Calculations on Cd<sub>Al</sub> (site 2 of 3) in GaAl<sub>2</sub>P<sub>3</sub> (space group No. 25) (1 in 8) with DFT-r2SCAN yield a lattice constant a of 3.871 Å, a lattice constant b of 11.64 Å, a lattice constant c of 5.528 Å, a mean distance from the doped site to its 4 nearest neighbours of 2.533 Å and a change in volume per atom of 1.720 %.
Calculations on Sr<sub>2</sub>Pd<sub>4</sub>CuGa<sub>3</sub> (space group No. 115) with DFT (LDA) yield a density of states within about 0.4 eV of the Fermi level of 0.479 states/eV per atom.
With DFT (LDA), we obtain for neutral Va<sub>Mg</sub> (next to 3 Se and 1 Te) in MgCd<sub>3</sub>Se<sub>2</sub>Te<sub>2</sub> (space group No. 156) (48-atom cell) (remark: doubtful: the moment doesn't fit the electron count, so bands are partly filled on this k-mesh) a net spin moment of the cell of 1.117 μB and a largest spin moment on one atom of 0.208 μB.
Calculations on neutral La<sub>Pt</sub> (site 1 of 3) in La<sub>2</sub>Pt<sub>4</sub>GeSi<sub>3</sub> (space group No. 115) (30-atom cell) with DFT-HSE06 yield a density of states within about 0.4 eV of the Fermi level of 0.352 states/eV per atom.
Calculations on W<sub>Ta</sub> in TaCo<sub>2</sub> (space group No. 227) (1 in 8) with r²SCAN-L (remark: doubtful) yield a net spin moment of the cell of 5.412 μB.
With DFT-r2SCAN, we obtain for WNiGe (space group No. 62) a density of 13.01 g/cm³, a mean distance to the nearest neighbour of 2.420 Å, a lattice constant a of 6.223 Å, a lattice constant b of 3.604 Å, a lattice constant c of 7.176 Å and a mean distance from W to its 16 nearest neighbours of 2.911 Å.
With r²SCAN+D3(BJ)+SOC, we obtain for neutral Te<sub>i</sub> in Ti<sub>2</sub>SbTe<sub>2</sub> (space group No. 166) (35-atom cell) a density of states within about 0.4 eV of the Fermi level of 0.674 states/eV per atom.
With DFT-PBEsol, we obtain for PdAuSn (space group No. 107) a density of states within about 0.4 eV of the Fermi level of 0.361 states/eV per atom.
Calculations on As substituting for Fe in FeSi2 (space group P4/mmm) (1 in 8) with OFR2 yield a density of states within about 0.4 eV of the Fermi level of 0.351 states/eV per atom, a spin polarisation near the Fermi level of 30.98 %, a net spin moment of the cell of 3.557 μB and a largest spin moment on one atom of 0.831 μB.
Calculations on CdIn7P4As3Sb (space group P1) (far pair) with OFR2 (remark: doubtful: it includes the strain energy of another functional's geometry) yield an interaction energy of the pair (negative for attraction) of 0.297 eV.
With DFT-PBEsol, we obtain for Ru<sub>Rh</sub> (site 1 of 2) in Ti<sub>2</sub>CrRh<sub>2</sub>CoAl<sub>2</sub> (space group No. 115) (1 in 8) (remark: doubtful: the average over energy may be far from the value at the Fermi level itself, and can even change the other way) a spin polarisation near the Fermi level of -66.21 %.
With HSE12s, we obtain for BaPtGaPbGe (space group No. 39) a theoretical band gap of 0.00 eV.
Calculations on neutral Va<sub>N</sub> in Ti<sub>3</sub>AlN<sub>2</sub> (space group No. 194) (48-atom cell) with vdW-DF2 yield a density of states within about 0.4 eV of the Fermi level of 0.504 states/eV per atom.
With MACE-MPA-0 (machine-learned potential), we obtain for Fe<sub>7</sub>Co (space group No. 139) a bulk modulus of 213 GPa.
Calculations on Ba2SrV2O8 (space group R-3m) with DFT-HSE06 yield a theoretical widest gap near the Fermi level of 5.449 eV and a theoretical gap between filled and empty levels of 5.449 eV.
With DFT-PBEsol, we obtain for As<sub>Bi</sub> in BiInS<sub>3</sub> (space group No. 62) (1 in 8) a substitution energy of 0.71 eV.
With DFT-PBEsol, we obtain for ScTaRuFe (space group No. 216) a Poisson's ratio (Hill average) of 0.298, a longitudinal speed of sound in a polycrystal of 5.608 km/s, a transverse speed of sound in a polycrystal of 3.007 km/s and an elastic Debye temperature of 407.0 K.
With DFT-r2SCAN, we obtain for RuCo<sub>3</sub>CuAl<sub>3</sub> (space group No. 99) a lattice constant a of 3.003 Å and a lattice constant c of 10.93 Å.
Calculations on PtAuGa<sub>2</sub> (space group No. 26) with DFT-r2SCAN yield a lattice constant a of 3.555 Å, a lattice constant b of 6.423 Å, a lattice constant c of 5.858 Å, a density of 13.20 g/cm³, a mean distance to the nearest neighbour of 2.536 Å and a mean distance from Au to its 10 nearest neighbours of 2.815 Å.
With DFT-r2SCAN, we obtain for Y4SiSeS2 (space group P2/m) an energy of formation of -1.95 eV/atom.
Calculations on Ni<sub>Al</sub> in beta-Al<sub>2</sub>TiO<sub>5</sub> (25% Ni) with DFT (LDA) yield a theoretical gap between filled and empty levels of 0.079 eV.
Calculations on a CaPb<sub>2</sub>Te<sub>3</sub>(10-10) slab (space group No. 164) (11.8 Å film) with SOGGA yield an ionization energy of 4.74 eV.
Calculations on an AgMnSe<sub>2</sub>(11-20) slab (space group No. 160) (7.3 Å film) with PBEsol+DMFT (remark: not the ground state) yield a largest lasting moment of a d shell in the paramagnet of 3.973 μB and a largest instantaneous moment of a d shell of 4.085 μB.
With DFT-r2SCAN, we obtain for CaZrSiGeO<sub>7</sub> (space group No. 1) a bulk modulus of 141 GPa.